{"formula": "Zn3CuS4", "sg": "P-43m, #215", "xc": "LDA", "Voigt–Reuss–Hill shear modulus [GPa]": 25.10, "Hill-averaged Young's modulus [GPa]": 68.79, "enthalpy of mixing ΔH_mix from the F-43m end members ZnS and CuS [meV/atom]": 46.88, "VRH Poisson's ratio": 0.370, "isotropic aggregate V_P [km/s]": 5.268, "polycrystalline transverse sound velocity [km/s]": 2.392}
{"formula": "WMo3Ru4", "sg": "P-6m2, #187", "xc": "PET-OMAD-S (machine-learned potential)", "Voigt–Reuss–Hill shear modulus [GPa]": 94.75, "Hill-averaged Young's modulus [GPa]": 258.0, "elastic tensor component C11 [GPa]": 419.3, "elastic tensor component C12 [GPa]": 285.2, "elastic tensor component C13 [GPa]": 208.4, "elastic tensor component C33 [GPa]": 549.1}
{"formula": "IrPt7Ni2", "sg": "Cm, #8", "xc": "SevenNet-l3i5 (machine-learned potential)", "Voigt–Reuss–Hill shear modulus [GPa]": 66.52, "Hill-averaged Young's modulus [GPa]": 175.3, "ω_max(Γ) of the simulation cell [1/cm]": 207.1, "enthalpy of mixing ΔH_mix from the R-3m end members Ir4Ni and Pt4Ni [meV/atom]": 31.63, "VRH Poisson's ratio": 0.318, "isotropic aggregate V_P [km/s]": 3.632}
{"formula": "BaCuMnSe3", "sg": "Cmcm", "xc": "MACE-MPA-0 (machine-learned potential)", "Voigt–Reuss–Hill shear modulus [GPa]": 17.46, "Hill-averaged Young's modulus [GPa]": 46.46, "VRH Poisson's ratio": 0.330, "isotropic aggregate V_P [km/s]": 3.456, "polycrystalline transverse sound velocity [km/s]": 1.740, "Θ_D (elastic) [K]": 202.4}